Within HSE, CuCoSe2 [P-4m2] (cell parameters taken from MnCoSe2) is found to have a net magnetization of 0.58 μB per atom.